Calculations on perovskite SrZrO3 with 2 Ta substituting for Zr and 1 Sr vacancy per 8 formula units (most favorable arrangement found, cell and ions relaxed, space group P1, referred to pseudo-cubic axes a ≤ b ≤ c) with DFT-LDA (remark: the same calculation in r2SCAN+rVV10 missed its lab check; the cell is polar, so this may be a frozen ferroelectric's response) yield a soft phonon frequency for polarization along a of 212 cm⁻¹, a soft-mode frequency ωs in the b direction of 218 cm⁻¹, a soft TO mode frequency for E ∥ c of 213 cm⁻¹, a fractional soft-mode contribution to ε_ion along a of 0.24, a soft-mode fraction of the ionic dielectric constant along b of 0.12 and a c-axis soft-mode contribution normalized to the c-axis ionic dielectric constant of 0.13.

With r²SCAN with HSE06 band edges, we obtain for a substitutional vanadium impurity at the Al site in ordered In0.25Al0.75As [#215] (ordered phase of the alloy) (remark: this method missed its lab check) a highest stable charge state of 1 e and a lowest charge state that is stable of -1 e.

Calculations on a C atom (bonded to 3 H and C; one of 2 alike) of intact adsorbed iPrOH on Pd(111) (clean surface) (adsorbed at an areal density of 0.95/nm²) with r²SCAN ΔSCF on r²SCAN+rVV10 geometries yield a C 1s core-level binding energy relative to EF (calibrated against one experimental peak) of 284.28 eV.

With rev-vdW-DF2, we obtain for the reaction Ir(C2H4)2(Cp)* + O* → Ir(C2H4)2* + cyclo[CH(O)CHCHCHCH]* on Ir(100) (remark: this method missed its lab check; the path may rise further; a lower minimum lies just before the saddle; only an estimate, as no saddle converged) an activation barrier with respect to the separately adsorbed reactants of 0.28 eV.

With r²SCAN+rVV10, we obtain for the reaction O-H* + GaMe3 → O-GaMe2* + CH4 (first ligand exchange) on hydroxylated monoclinic HfO2(-111) with 2.3 terminal OH, 2.3 bridging OH and 2.3 H2O per nm² (surface cell area 1.31 nm²) (remark: not checked against measurements) an overall reaction energy, from separated reactants to separated products of -2.06 eV, a reaction energy at the most stable site found, from separated reactants to separated products of -2.24 eV, a reaction energy to the adsorbed product state, referenced to the separated reactants, before desorption of -2.35 eV and a desorption energy E_des (gaseous product) of 0.29 eV.

With PBEsol ΔSCF on r²SCAN+rVV10 geometries, we obtain for a surface In atom (bonded to 5 O, and to N of the adsorbate; 1.0 Å below the adsorbate-free surface's top heavy atom; one of 2 alike) beside intact adsorbed HfCp(NMe2)3 on bare (111) slab of bixbyite-phase In2O3 (adsorbed at an areal density of 0.56/nm²) (remark: its lab check passed, but had no case like this; at best metastable, as a reacted form is lower) an In 3d5/2 relative binding energy (substrate line set to zero) of 0.08 eV.

With r²SCAN on HSE06 geometries, we obtain for Ir at an interstitial site in 4H-SiC (4H polytype, charge 0, spin 1/2, about C1 symmetry, nucleus: C with 4 Si at 1.88 to 1.90 Å, 3.01 Å from the atom with the most spin) (remark: in a test radical the isotropic part was over 25% off the all-electron value) an isotropic ¹³C hyperfine coupling constant of 24.0 MHz and a dipolar ¹³C hyperfine coupling constant T (A∥ = a_iso + 2T) of 2.77 MHz.

With r2SCAN meta-GGA, we obtain for a Ga atom (bonded to 4 O; 2.87 Å from the defect) at interstitial H (charge -1; as a hydroxyl; nearest metals Ga at 2.4 Å, In at 2.8 Å, Ga at 2.9 Å, Ga at 3.1 Å and Ga at 3.4 Å) in amorphous In-Ga oxide (In:Ga = 1:2) (remark: not checked against measurements; a learned potential made the glass; metals trap two of the electrons, and in HSE06 such forms are almost never as stable as charge +1; without the cell's charged background, about 0.2 eV higher per unit of positive charge; with the core hole its sign may differ) an initial-state Ga 1s binding energy relative to the average for gallium in the defect-free film of -0.12 eV and a change in the atom's initial-state Ga 1s binding energy on introducing the defect of 0.14 eV.